DFT results

| crystal | case | theory | remark | mean nearest-neighbor distance of Ca [Å] | displacement of Ca from the lattice site [Å] | mean nearest-neighbor distance of the replaced atom in the undoped host [Å] |
|---|---|---|---|---|---|---|
| InAs (F-43m) at a substitutional Ca doping level of 5.6×10²⁰ cm⁻³ (In-site dopant fraction x = 3.12%) | neutral impurity centers of point symmetry -43m, periodically repeated, lattice vectors from the r2SCAN+rVV10 pristine crystal | r²SCAN | not checked against measurements | 2.784 | 0.00 | 2.634 |